When the (1 0 0) surface plane of indium gallium phosphide (InGa2P3) [C2] (11.8 Å thin film) is calculated with hybrid DFT (HSE06), the calculated lowest direct bandgap is 1.928 eV. We ran DFT (r2SCAN) on Al_Zn in O5SiTiZn [Cc] (1 of 4 replaced) and found that its total magnetic moment per cell is 1 Bohr magnetons and its maximum atom-resolved spin moment is 0.423 Bohr magnetons. We ran PBEsol+D3(BJ) on the (1 1 0) surface plane of potassium silver telluride (KAg3Te2) [C2/m] (4.3 Å thin film) (remark: doubtful: it includes the strain energy of another functional's geometry) and found that its surface energy σ is 0.73 J/m2. When the (11-20) surface of SrMgIrO6 [P312] (10.4 Å film) is calculated with hybrid DFT (HSE06), the calculated band gap is 1.09 eV. When As substituting for C in H3Sn2PCO3Cl2 [P-1] (1 in 4) is calculated with DFT (r2SCAN) (remark: doubtful: it includes the strain energy of another functional's geometry), the ΔE_sub is 3.43 eV. We ran rMS-RPBEl on hafnium zirconium oxide (HfZr3O8) [Pm] (remark: doubtful: it includes the strain energy of another functional's geometry) and found that its E_mix (ref. HfO2 and ZrO2, both Pnma) is 0.734 meV atom⁻¹. We ran hybrid DFT (HSE06) on a neutral Li interstitial in CdZn7S6Te2 [Cm] (32-atom cell) and found that its calculated widest gap in the density of states around E_F is 1.650 eV and its calculated gap between the highest occupied and lowest unoccupied levels is 0.000 eV. When the (11-20) surface plane of cesium mercury thallium chloride (CsHgTlCl6) [P312] (13.7 Å thin film) is calculated with rev-vdW-DF2, the electron affinity χ is 5.12 eV. We ran hybrid DFT (HSE06) on a (110) film of MnFe2Ge (about 8 Å thick) (remark: doubtful) and found that its E_vac − E_F is 4.57 eV. When HfAu2In intermetallic [Fm-3m] is calculated with r2SCAN+rVV10, the N(E) within ~0.4 eV of E_F is 0.295 states/eV per atom. When the (1 0 0) surface plane of MgNb2Ir2 intermetallic [P4/mbm] (15.3 Å thin film) is calculated with HSEsol, the calculated band gap is 0.00 eV. We ran DFT (PBEsol) on W_Nb (16-fold site) in Be3Nb intermetallic [R-3m] (1 of 12 replaced) (remark: doubtful: the average over energy may be far from the value at the Fermi level itself, and can even change the other way) and found that its N(E) within ~0.4 eV of E_F is 0.315 states/eV per atom. When P substituting for O (site 4 of 4) in Ba3Sr4O7 [Immm] (1 in 14) is calculated with r2SCAN+D3(BJ), the total magnetic moment per cell is 1 Bohr magnetons and the maximum atom-resolved spin moment is 0.618 Bohr magnetons. We ran PBEsol+DMFT on nickel silicide (NiSi) [Pmmn] and found that its largest long-lived d-shell local moment in the paramagnetic state is 0.010 Bohr magnetons and its largest unscreened (instantaneous) d-shell local moment is 0.968 Bohr magnetons. When titanium ruthenium germanide (Ti4Ru5Ge) [P4/mmm] is calculated with DFT (PBEsol), the mean atomic volume is 14.0 Å³/atom. We ran DFT (PBEsol) on v_Si^{×} in nickel zinc silicide (Ni3ZnSi2) [P6/mmm] (36-atom simulation cell) and found that its N(E) within ~0.4 eV of E_F is 0.448 states/eV per atom. When the (0 1 0) surface plane of hafnium nickel silicide (Hf2NiSi2) [C2/m] (7.7 Å thin film) is calculated with hybrid DFT (HSE06), the E_vac − E_F is 4.27 eV. When Cd_Tl in barium thallium sulfide (BaTl2S2) [R-3m] (1 of 14 replaced) is calculated with hybrid DFT (HSE06) (remark: doubtful: it includes the strain energy of another functional's geometry), the ΔE_sub is 0.77 eV. When Au_Pt in LiLaPtSn intermetallic [F-43m] (1 of 8 replaced) is calculated with rev-vdW-DF2 (remark: doubtful: it includes the strain energy of another functional's geometry), the ΔE_sub is 0.96 eV. When the (0 0 1) surface plane of Sc5TiIn6 intermetallic [Immm] (6.6 Å thin film) is calculated with vdW-DF, the calculated band gap is 0.00 eV. We ran GAM on the (11-20) surface plane of scandium zirconium tin carbide (ScZrSnC) [P6_3mc] (8.3 Å thin film) (remark: doubtful: it includes the strain energy of another functional's geometry) and found that its surface energy σ is 1.83 J/m2. We ran DFT (r2SCAN) on v_Zn^{×} in zinc nitride (ZnN6) [P1] (28-atom supercell, Zn-rich conditions) and found that its E_f is 4.99 eV. We ran DFT (r2SCAN) on the (3 1 1) surface plane of Pd3In intermetallic [Pm-3m] (6.0 Å thin film) and found that its N(E) within ~0.2 eV of E_F is 0.565 states/eV per atom. We ran DFT-LDA on the (1 0 0) surface plane of hafnium titanium silicide (HfTiSi4) [Pmma] (9.0 Å thin film) (remark: doubtful: it includes the strain energy of another functional's geometry) and found that its surface energy σ is 1.94 J/m2. When As_Te (site 1 of 2) in Cd3Hg3S4Te2 [P3m1] (1 of 6 replaced) is calculated with DFT (r2SCAN) (remark: doubtful), the total magnetic moment per cell is 0.120 Bohr magnetons and the maximum atom-resolved spin moment is 0.026 Bohr magnetons. We ran hybrid DFT (HSE06) on potassium barium cadmium telluride (K2BaCd2Te4) [C2/m] (remark: doubtful: it includes the strain energy of another functional's geometry) and found that its formation enthalpy is -1.12 eV/atom. When the (1 1 0) surface plane of BaNiSn intermetallic [P2_13] (9.7 Å thin film) is calculated with PET-OMat-S (machine-learned potential), the surface energy σ is 0.53 J/m2. When Ir_Mg^{×} in MgNb2Ir3 intermetallic [P4/mmm] (24-atom supercell, referenced to the pure elements) is calculated with DFT (r2SCAN), the E_f is 2.29 eV. When gallium aluminum phosphide (GaAl2P3) [P6_3mc] is calculated with MN12-SX, the calculated widest gap in the density of states around E_F is 2.188 eV and the calculated gap between the highest occupied and lowest unoccupied levels is 2.188 eV. We ran hybrid DFT (HSE06) on Ag2ZnSnS2Te2 [Fmm2] and found that its calculated widest gap in the density of states around E_F is 0.321 eV and its calculated gap between the highest occupied and lowest unoccupied levels is 0.321 eV. When the (010) surface of K2VCl3F [Immm] (4.9 Å film) is calculated with r2SCAN+rVV10 (remark: not the ground state; doubtful: it includes the strain energy of another functional's geometry), the surface energy σ is 0.35 J/m2. We ran hybrid DFT (HSE06) on B_i^{×} in lanthanum rhodium germanide (La2RhGe) [Amm2] (24-atom supercell, referenced to the pure elements) (remark: doubtful: it includes the strain energy of another functional's geometry) and found that its E_f is -0.01 eV.